Formula; Symmetry; Case; Method; Average outward displacement of the defect's nearest neighbors [Å]; Maximum host-atom displacement Δr_max [Å]
hcp Cu; -; neutral lattice vacancy, 36-atom supercell; PBEsol; -0.026; 0.026
Mg2ZnO3; P-3m1; neutral magnesium vacancy (site 1 of 3), 48-atom supercell; r2SCAN; 0.113; 0.113
Ge7Si; C2/m; neutral germanium vacancy (site 4 of 5), 32-atom supercell; PBEsol; -0.379; 0.452
La2FeAlO6; R-3; neutral aluminum vacancy, 40-atom supercell; PBEsol; 0.095; 0.140
Hf3TiC2N2; P4mm; neutral carbon vacancy (next to 5 Hf and 1 Ti), 32-atom supercell; PBE; 0.083; 0.157
KPd2O3; R-3m; neutral palladium vacancy (6-fold site), 24-atom supercell; PBEsol; 0.144; 0.458
TaNb2C3; I4/mmm; neutral carbon vacancy (next to 5 Nb and 1 Ta), 30-atom supercell; r2SCAN; 0.110; 0.136
Cs4PBr; R-3m; neutral bromine vacancy, 24-atom supercell; PBE; 0.087; 0.108